Computed values

Compound & Case & Method & Remark & Result \\
\hline
the aqueous oxidation of the Si-Ge bond of Si(OH)3-GeH3 (a cluster model of SiGe) by H2O2 & 3 further explicit waters, etchant at 1 mol/L, multistep oxidation & LC-ωPBE-D3(BJ)/SMD//B3LYP-D4 & this method missed its lab check; ωB97M-V's barriers for Ge and SiGe are far above those from measured etch rates & Gibbs energy barrier at 25 °C (largest rise from the reactants or any minimum reached first) 113.7 kJ/mol; log10 of the Eyring rate per bond in s⁻¹ (25 °C, 1 mol/L of etchant) -7.1 \\
the aqueous cleavage of the Ti-N bond of TiF3-NH2 (a cluster model of the oxidised surface of a nitride of Ti) by F⁻ & 3 further explicit waters, etchant at 1 mol/L, a path on which the metal first binds the new group & LC-ωPBE-D3(BJ)/SMD//B3LYP-D4 & this method missed its lab check; the metal has fewer neighbors than in many solids, so may react far more easily than its film; the metal may hold too few waters; ωB97M-V's barriers on metals are below measured ones & Gibbs energy barrier at 25 °C (largest rise from the reactants or any minimum reached first) 39.1 kJ/mol; log10 of the Eyring rate per bond in s⁻¹ (25 °C, 1 mol/L of etchant) 6.0 \\
HF-mediated In–P bond scission in the InP model cluster In(OH)2(H2O)-PH2 in water & no further explicit waters, etchant at 1 mol/L, an alternative to the lowest path found, a path on which the metal first binds the new group & LC-ωPBE-D3(BJ)/SMD//B3LYP-D4 & this method missed its lab check; the metal has fewer neighbors than in many solids, so may react far more easily than its film; the metal may hold too few waters; ωB97M-V's barriers on metals are below measured ones & Gibbs energy barrier at 25 °C (largest rise from the reactants or any minimum reached first) 88.7 kJ/mol \\
Ge–Si bond cleavage in GeH2(OH)-SiH3 (a cluster model of SiGe) by HF2⁻ in aqueous solution & microsolvated by 3 additional H2O, c(etchant) = 1 mol/L, direct path without an adduct & r2SCAN-D4/SMD//B3LYP-D4 & this method missed its lab check; ωB97M-V's barriers for Ge and SiGe are far above those from measured etch rates & Gibbs energy barrier at 25 °C (largest rise from the reactants or any minimum reached first) 138.0 kJ/mol; log10 of the Eyring rate per bond in s⁻¹ (25 °C, 1 mol/L of etchant) -11.4 \\
Si-N bond breaking by H2O (H2SO4-assisted, aqueous, Si3N4 cluster model SiF3-N(SiH3)2) & 1 M pre-complexed etchant, +3 explicit H2O, associative route, alternative to the lowest route found & LC-ωPBE-D3(BJ)/SMD//B3LYP-D4 & this method missed its lab check; ωB97M-V's Si-N barriers are far below those from measured etch rates & Gibbs energy barrier at 25 °C (largest rise from the reactants or any minimum reached first) 47.3 kJ/mol \\
Si(NHSiH3)(NH2)2-NH2 + H2O reaction in aqueous solution (Si–N cleavage, silicon nitride cluster model) & model with 3 extra explicit waters, reacting associatively in pure water & ωB97M-V/C-PCM//B3LYP-D4 & this method missed its lab check; ωB97M-V's Si-N barriers are far below those from measured etch rates & Gibbs energy barrier at 25 °C (largest rise from the reactants or any minimum reached first) 81.0 kJ/mol; log10 of the Eyring rate per bond in s⁻¹ (25 °C, in pure water) -1.4 \\
reaction of F⁻(aq) with the low-k SiOCH model cluster Si(OH)F2-CH3 that breaks the Si–C bond & 1 M etchant, 3 more waters treated explicitly, associative channel & ωB97M-V/SMD//B3LYP-D4 & this method missed its lab check & Gibbs energy barrier at 25 °C (largest rise from the reactants or any minimum reached first) 151.5 kJ/mol; log10 of the Eyring rate per bond in s⁻¹ (25 °C, 1 mol/L of etchant) -13.7; log10 of the second-order Eyring rate constant per bond in L mol⁻¹ s⁻¹ (25 °C, dilute limit) -13.7 \\
the aqueous cleavage of the Si-Ge bond of SiH(GeH3)(SiH3)-GeH3 (a cluster model of SiGe) by OH⁻ & 3 further explicit waters, etchant at 1 mol/L, direct path with no adduct & ωB97M-V/C-PCM//B3LYP-D4 & this method missed its lab check; ωB97M-V's barriers for Ge and SiGe are far above those from measured etch rates & Gibbs energy barrier at 25 °C (largest rise from the reactants or any minimum reached first) 64.5 kJ/mol; log10 of the Eyring rate per bond in s⁻¹ (25 °C, 1 mol/L of etchant) 1.5 \\
wet-etch reaction in which aqueous F⁻ breaks the Si-H bond of a Si(GeH3)F2-H cluster modeling SiGe & 3 additional explicit waters, etchant concentration 1 mol/L, associative mechanism, alternative to the lowest-energy path located & LC-ωPBE-D3(BJ)/SMD//B3LYP-D4 & this method missed its lab check; rough, as a constrained structure stands in for a saddle & Gibbs energy barrier at 25 °C (largest rise from the reactants or any minimum reached first) 87.0 kJ/mol \\
reaction of F⁻(aq) with the low-k SiOCH model cluster Si(CH3)3-OSiH3 that breaks the Si–O bond & 1 M etchant, 3 more waters treated explicitly, associative channel & LC-ωPBE-D3(BJ)/SMD//B3LYP-D4 & this method missed its lab check & Gibbs energy barrier at 25 °C (largest rise from the reactants or any minimum reached first) 97.0 kJ/mol; log10 of the Eyring rate per bond in s⁻¹ (25 °C, 1 mol/L of etchant) -4.2 \\
the aqueous cleavage of the Si-Ge bond of Si(GeH3)(OH)2-GeH3 (a cluster model of SiGe) by water (helped by F⁻) & 3 further explicit waters, etchant at 1 mol/L, an alternative to the lowest path found, associative path & ωB97M-V/SMD//B3LYP-D4 & this method missed its lab check; ωB97M-V's barriers for Ge and SiGe are far above those from measured etch rates & Gibbs energy barrier at 25 °C (largest rise from the reactants or any minimum reached first) 60.4 kJ/mol \\
the aqueous cleavage of the Si-H bond of Si(SiH3)(SnH3)(OH)-H (a cluster model of SiGeSn) by HF2⁻ & 3 further explicit waters, etchant at 1 mol/L, direct path with no adduct & LC-ωPBE-D3(BJ)/SMD//B3LYP-D4 & this method missed its lab check; a lower path may exist & Gibbs energy barrier at 25 °C (largest rise from the reactants or any minimum reached first) 127.6 kJ/mol; log10 of the Eyring rate per bond in s⁻¹ (25 °C, 1 mol/L of etchant) -9.6 \\